Relaxed structures from a DFT study of atomic F adsorbed on Al-terminated Al3Ta(110) precovered with 8.6 C per nm²

They can include metastable forms and reference structures, such as a clean host or a free molecule. Learned potentials proposed many of the starting structures, and made any amorphous part.

A slab (Al66C12FTa18), relaxed in rev-vdW-DF2 with the first 48 atoms held:
97
Lattice="10.8783 0 0 -2.7196 12.8247 0 0 0 22.5" pbc="T T F"
Al 1.36 2.138 6
Al 4.079 2.138 6
Al 6.799 2.138 6
Al 9.518 2.138 6
Al -1.36 6.412 6
Al 1.36 6.412 6
Al 4.079 6.412 6
Al 6.799 6.412 6
Al -1.36 10.687 6
Al 1.36 10.687 6
Al 4.079 10.687 6
Al 6.799 10.687 6
Al 0 0 7.36
Ta 2.72 0 7.36
Al 5.439 0 7.36
Ta 8.159 0 7.36
Ta 0 4.275 7.36
Al 2.72 4.275 7.36
Ta 5.439 4.275 7.36
Al 8.159 4.275 7.36
Al 0 8.55 7.36
Ta 2.72 8.55 7.36
Al 5.439 8.55 7.36
Ta 8.159 8.55 7.36
Al 1.36 2.138 8.72
Al 4.079 2.138 8.72
Al 6.799 2.138 8.72
Al 9.518 2.138 8.72
Al -1.36 6.412 8.72
Al 1.36 6.412 8.72
Al 4.079 6.412 8.72
Al 6.799 6.412 8.72
Al -1.36 10.687 8.72
Al 1.36 10.687 8.72
Al 4.079 10.687 8.72
Al 6.799 10.687 8.72
Ta 0 0 10.079
Al 2.72 0 10.079
Ta 5.439 0 10.079
Al 8.159 0 10.079
Al 0 4.275 10.079
Ta 2.72 4.275 10.079
Al 5.439 4.275 10.079
Ta 8.159 4.275 10.079
Ta 0 8.55 10.079
Al 2.72 8.55 10.079
Ta 5.439 8.55 10.079
Al 8.159 8.55 10.079
Al 4.023 2.148 11.291
Al 6.741 2.122 11.277
Al 9.486 2.086 11.262
Al 1.323 2.16 11.291
Al 1.443 6.396 11.4
Al -1.394 10.736 11.449
Al 1.391 10.731 11.443
Al 4.07 10.722 11.433
Al 6.848 6.321 11.514
Al 4.094 6.384 11.54
Al -1.26 6.403 11.584
Al 6.806 10.801 11.665
Ta 2.589 0.2 12.732
Ta 7.993 0.214 12.665
Al 8.2 3.768 12.807
Ta 2.722 8.532 12.781
Al -0.014 8.847 12.836
Ta 5.526 4.07 12.878
Ta 8.104 8.553 12.864
Al 5.361 8.685 12.906
Al 5.369 0.323 12.961
Al 10.763 0.328 12.987
Ta 0.177 4.074 12.966
C 0.076 10.876 13.058
C 1.187 2.033 13.36
C 6.668 2.153 13.355
Al 2.724 3.298 13.48
C 7.08 5.336 13.455
C 4.24 7.098 13.614
C -1.154 7.231 13.648
C 7.752 10.279 13.851
C 1.593 5.015 14.05
Al 0.809 6.815 14.044
Al 3.945 10.816 14.077
Al 6.114 6.771 14.415
C 9.43 3.678 14.468
Al 3.43 5.581 14.534
Al 8.804 5.663 14.456
Al -1.405 11.142 14.463
C 4.038 0.527 14.556
C 9.435 0.593 14.558
C 4.3 3.828 14.561
Al 1.308 11.29 14.723
Al 6.383 11.47 14.669
Al 8.127 2.073 14.818
Al 5.186 2.13 14.918
Al -0.101 2.082 14.995
Al 2.199 0.652 15.469
F 6.705 2.058 16.036

A slab (Al66C12FTa18), relaxed in rev-vdW-DF2 with the first 48 atoms held:
97
Lattice="10.8783 0 0 -2.7196 12.8247 0 0 0 22.5" pbc="T T F"
Al 1.36 2.138 6
Al 4.079 2.138 6
Al 6.799 2.138 6
Al 9.518 2.138 6
Al -1.36 6.412 6
Al 1.36 6.412 6
Al 4.079 6.412 6
Al 6.799 6.412 6
Al -1.36 10.687 6
Al 1.36 10.687 6
Al 4.079 10.687 6
Al 6.799 10.687 6
Al 0 0 7.36
Ta 2.72 0 7.36
Al 5.439 0 7.36
Ta 8.159 0 7.36
Ta 0 4.275 7.36
Al 2.72 4.275 7.36
Ta 5.439 4.275 7.36
Al 8.159 4.275 7.36
Al 0 8.55 7.36
Ta 2.72 8.55 7.36
Al 5.439 8.55 7.36
Ta 8.159 8.55 7.36
Al 1.36 2.138 8.72
Al 4.079 2.138 8.72
Al 6.799 2.138 8.72
Al 9.518 2.138 8.72
Al -1.36 6.412 8.72
Al 1.36 6.412 8.72
Al 4.079 6.412 8.72
Al 6.799 6.412 8.72
Al -1.36 10.687 8.72
Al 1.36 10.687 8.72
Al 4.079 10.687 8.72
Al 6.799 10.687 8.72
Ta 0 0 10.079
Al 2.72 0 10.079
Ta 5.439 0 10.079
Al 8.159 0 10.079
Al 0 4.275 10.079
Ta 2.72 4.275 10.079
Al 5.439 4.275 10.079
Ta 8.159 4.275 10.079
Ta 0 8.55 10.079
Al 2.72 8.55 10.079
Ta 5.439 8.55 10.079
Al 8.159 8.55 10.079
Al 1.302 2.135 11.27
Al 4.017 2.141 11.276
Al 6.727 2.128 11.274
Al 9.461 2.082 11.255
Al 4.07 10.732 11.436
Al 6.858 6.343 11.518
Al 4.126 6.432 11.487
Al -1.388 10.73 11.451
Al 1.396 10.737 11.456
Al 1.451 6.306 11.55
Al -1.287 6.428 11.56
Al 6.813 10.83 11.662
Ta 2.573 0.205 12.726
Ta 7.979 0.23 12.666
Al 8.164 3.774 12.815
Ta 0.062 4.017 12.85
Ta 5.514 4.111 12.85
Ta 2.761 8.533 12.811
Al 0.011 8.827 12.836
Ta 8.106 8.591 12.868
Al 5.392 8.747 12.894
Al 10.746 0.341 12.999
Al 5.356 0.359 12.978
C 0.089 10.874 13.075
Al 2.683 3.413 13.277
C 1.155 2.097 13.355
C 6.646 2.203 13.354
C 1.585 5.244 13.529
C 7.067 5.35 13.467
C 4.277 7.167 13.573
C -1.163 7.267 13.622
C 7.748 10.299 13.89
Al 3.906 10.844 14.087
Al 0.73 6.884 14.307
Al 3.327 5.689 14.406
Al 8.808 5.692 14.44
Al 6.124 6.81 14.396
C 4.008 0.596 14.542
C 9.426 3.705 14.465
C 4.18 3.918 14.471
Al -1.403 11.16 14.468
C 9.399 0.62 14.569
Al 6.362 11.489 14.67
Al 8.084 2.101 14.833
Al 1.286 11.363 14.769
Al 5.106 2.226 14.889
Al -0.137 2.113 14.992
Al 2.167 0.726 15.434
F 6.631 2.145 16.022

A slab (Al66C12FTa18), relaxed in rev-vdW-DF2 with the first 48 atoms held:
97
Lattice="10.8783 0 0 -2.7196 12.8247 0 0 0 22.5" pbc="T T F"
Al 1.36 2.138 6
Al 4.079 2.138 6
Al 6.799 2.138 6
Al 9.518 2.138 6
Al -1.36 6.412 6
Al 1.36 6.412 6
Al 4.079 6.412 6
Al 6.799 6.412 6
Al -1.36 10.687 6
Al 1.36 10.687 6
Al 4.079 10.687 6
Al 6.799 10.687 6
Al 0 0 7.36
Ta 2.72 0 7.36
Al 5.439 0 7.36
Ta 8.159 0 7.36
Ta 0 4.275 7.36
Al 2.72 4.275 7.36
Ta 5.439 4.275 7.36
Al 8.159 4.275 7.36
Al 0 8.55 7.36
Ta 2.72 8.55 7.36
Al 5.439 8.55 7.36
Ta 8.159 8.55 7.36
Al 1.36 2.138 8.72
Al 4.079 2.138 8.72
Al 6.799 2.138 8.72
Al 9.518 2.138 8.72
Al -1.36 6.412 8.72
Al 1.36 6.412 8.72
Al 4.079 6.412 8.72
Al 6.799 6.412 8.72
Al -1.36 10.687 8.72
Al 1.36 10.687 8.72
Al 4.079 10.687 8.72
Al 6.799 10.687 8.72
Ta 0 0 10.079
Al 2.72 0 10.079
Ta 5.439 0 10.079
Al 8.159 0 10.079
Al 0 4.275 10.079
Ta 2.72 4.275 10.079
Al 5.439 4.275 10.079
Ta 8.159 4.275 10.079
Ta 0 8.55 10.079
Al 2.72 8.55 10.079
Ta 5.439 8.55 10.079
Al 8.159 8.55 10.079
Al 1.309 2.127 11.299
Al 3.999 2.129 11.29
Al 6.747 2.12 11.296
Al 9.48 2.092 11.252
Al -1.399 10.684 11.402
Al -1.336 6.382 11.501
Al 6.862 6.358 11.543
Al 4.124 6.473 11.538
Al 4.04 10.731 11.458
Al 6.801 10.757 11.461
Al 1.474 6.34 11.608
Al 1.315 10.718 11.559
Ta 2.594 0.16 12.732
Al 0.05 8.45 12.723
Ta 8.154 0.185 12.799
Al 8.155 3.85 12.775
Ta 0.051 4.091 12.808
Ta 8.205 8.547 12.802
Al 5.401 0.363 12.927
Ta 5.451 4.107 12.872
Ta 2.736 8.68 12.871
Al 5.45 8.773 12.906
Al -0.051 0.435 13.022
Al 2.658 3.413 13.287
C 1.16 2.114 13.429
C 6.575 2.187 13.356
C 1.608 5.198 13.498
C 7.008 5.316 13.482
C -1.137 7.071 13.6
C 4.288 7.182 13.591
C 1.11 9.898 13.738
Al -0.834 10.396 14.037
Al 7.402 10.912 14.083
Al 4.349 10.881 14.198
C -1.632 12.118 14.264
C 9.295 0.822 14.362
Al 3.318 5.705 14.419
Al 6.158 6.851 14.371
C 9.357 3.739 14.486
C 4.154 3.898 14.498
Al 8.709 5.676 14.509
Al 0.654 6.638 14.512
C 3.984 0.465 14.584
Al 7.966 2.222 14.82
Al 5.029 2.173 14.889
Al 1.902 11.364 14.869
Al -0.219 2.228 15.003
Al 2.007 0.772 15.29
F 6.563 2.184 16.037

A slab (Al66C12FTa18), relaxed in rev-vdW-DF2 with the first 48 atoms held:
97
Lattice="10.8783 0 0 -2.7196 12.8247 0 0 0 22.5" pbc="T T F"
Al 1.36 2.138 6
Al 4.079 2.138 6
Al 6.799 2.138 6
Al 9.518 2.138 6
Al -1.36 6.412 6
Al 1.36 6.412 6
Al 4.079 6.412 6
Al 6.799 6.412 6
Al -1.36 10.687 6
Al 1.36 10.687 6
Al 4.079 10.687 6
Al 6.799 10.687 6
Al 0 0 7.36
Ta 2.72 0 7.36
Al 5.439 0 7.36
Ta 8.159 0 7.36
Ta 0 4.275 7.36
Al 2.72 4.275 7.36
Ta 5.439 4.275 7.36
Al 8.159 4.275 7.36
Al 0 8.55 7.36
Ta 2.72 8.55 7.36
Al 5.439 8.55 7.36
Ta 8.159 8.55 7.36
Al 1.36 2.138 8.72
Al 4.079 2.138 8.72
Al 6.799 2.138 8.72
Al 9.518 2.138 8.72
Al -1.36 6.412 8.72
Al 1.36 6.412 8.72
Al 4.079 6.412 8.72
Al 6.799 6.412 8.72
Al -1.36 10.687 8.72
Al 1.36 10.687 8.72
Al 4.079 10.687 8.72
Al 6.799 10.687 8.72
Ta 0 0 10.079
Al 2.72 0 10.079
Ta 5.439 0 10.079
Al 8.159 0 10.079
Al 0 4.275 10.079
Ta 2.72 4.275 10.079
Al 5.439 4.275 10.079
Ta 8.159 4.275 10.079
Ta 0 8.55 10.079
Al 2.72 8.55 10.079
Ta 5.439 8.55 10.079
Al 8.159 8.55 10.079
Al 6.732 2.121 11.276
Al 9.488 2.084 11.262
Al 1.371 2.189 11.314
Al 4.007 2.167 11.313
Al 1.427 6.392 11.39
Al -1.395 10.72 11.445
Al 4.06 10.718 11.428
Al 6.843 6.306 11.521
Al 4.089 6.362 11.533
Al 1.375 10.721 11.451
Al -1.256 6.405 11.597
Al 6.802 10.796 11.676
Ta 7.992 0.213 12.659
Ta 2.582 0.18 12.755
Al 8.186 3.772 12.792
Ta 2.699 8.511 12.775
Al 5.365 0.31 12.92
Ta 5.483 4.045 12.905
Ta 8.083 8.537 12.884
Al 5.337 8.648 12.88
Al -0.024 8.83 12.861
Al 10.759 0.334 12.991
Ta 0.227 4.078 13.004
C 0.04 10.865 13.093
C 1.155 2.093 13.341
C 6.661 2.135 13.352
C 7.052 5.322 13.455
C 4.227 7.066 13.612
C -1.177 7.229 13.665
C 7.74 10.259 13.888
Al 0.805 6.746 14.009
Al 3.954 10.788 14.067
C 9.409 3.677 14.436
C 1.508 4.936 14.351
Al 3.392 5.51 14.398
Al 6.093 6.762 14.419
C 4.052 0.497 14.522
Al 2.403 3.104 14.536
Al 8.775 5.659 14.454
Al -1.448 11.159 14.463
C 9.424 0.585 14.579
C 4.266 3.752 14.575
Al 1.344 11.246 14.684
Al 6.367 11.462 14.67
Al 8.11 2.07 14.804
Al 5.213 2.085 14.899
Al -0.158 2.08 14.973
Al 2.3 0.464 15.593
F 6.712 2.024 16.039

A slab (Al66C12Ta18), relaxed in rev-vdW-DF2 with the first 48 atoms held:
96
Lattice="10.8783 0 0 -2.7196 12.8247 0 0 0 22.5" pbc="T T F"
Al 1.36 2.138 6
Al 4.079 2.138 6
Al 6.799 2.138 6
Al 9.518 2.138 6
Al -1.36 6.412 6
Al 1.36 6.412 6
Al 4.079 6.412 6
Al 6.799 6.412 6
Al -1.36 10.687 6
Al 1.36 10.687 6
Al 4.079 10.687 6
Al 6.799 10.687 6
Al 0 0 7.36
Ta 2.72 0 7.36
Al 5.439 0 7.36
Ta 8.159 0 7.36
Ta 0 4.275 7.36
Al 2.72 4.275 7.36
Ta 5.439 4.275 7.36
Al 8.159 4.275 7.36
Al 0 8.55 7.36
Ta 2.72 8.55 7.36
Al 5.439 8.55 7.36
Ta 8.159 8.55 7.36
Al 1.36 2.138 8.72
Al 4.079 2.138 8.72
Al 6.799 2.138 8.72
Al 9.518 2.138 8.72
Al -1.36 6.412 8.72
Al 1.36 6.412 8.72
Al 4.079 6.412 8.72
Al 6.799 6.412 8.72
Al -1.36 10.687 8.72
Al 1.36 10.687 8.72
Al 4.079 10.687 8.72
Al 6.799 10.687 8.72
Ta 0 0 10.079
Al 2.72 0 10.079
Ta 5.439 0 10.079
Al 8.159 0 10.079
Al 0 4.275 10.079
Ta 2.72 4.275 10.079
Al 5.439 4.275 10.079
Ta 8.159 4.275 10.079
Ta 0 8.55 10.079
Al 2.72 8.55 10.079
Ta 5.439 8.55 10.079
Al 8.159 8.55 10.079
Al 6.722 2.125 11.244
Al 9.463 2.09 11.249
Al 1.304 2.139 11.274
Al 4.012 2.138 11.274
Al -1.384 10.726 11.443
Al 4.068 10.735 11.443
Al 1.452 6.305 11.547
Al 6.868 6.332 11.516
Al 4.125 6.435 11.488
Al 1.398 10.738 11.463
Al -1.286 6.428 11.552
Al 6.815 10.826 11.656
Ta 2.575 0.193 12.72
Ta 7.979 0.278 12.688
Ta 5.51 4.053 12.842
Ta 2.759 8.53 12.81
Al 0.004 8.821 12.836
Al 8.158 3.659 12.883
Ta 0.063 4.02 12.858
Ta 8.101 8.584 12.856
Al 5.392 8.76 12.903
Al 10.751 0.347 12.989
Al 5.34 0.429 13.024
C 0.077 10.869 13.079
Al 2.688 3.375 13.322
C 1.136 2.094 13.372
C 6.648 2.186 13.366
C 7.07 5.305 13.436
C 1.6 5.234 13.528
C 4.278 7.178 13.573
C -1.163 7.255 13.62
C 7.705 10.305 13.848
Al 3.874 10.863 14.097
Al 6.135 6.782 14.349
Al 0.731 6.874 14.297
Al 3.349 5.675 14.383
Al 8.8 5.675 14.412
C 3.96 0.623 14.544
C 9.344 0.614 14.529
C 9.449 3.726 14.468
C 4.202 3.907 14.481
Al -1.438 11.158 14.463
Al 6.331 11.48 14.685
Al 1.251 11.393 14.779
Al 7.944 2.047 15.031
Al -0.21 2.114 14.983
Al 5.158 2.229 15.059
Al 2.118 0.757 15.411
